Simulation summary

When Al1 As4 B3 Ga2 N2 (Cm, no. 8) is calculated with WC (remark: doubtful: it includes the strain energy of another functional's geometry), the formation energy is -0.2 eV/atom.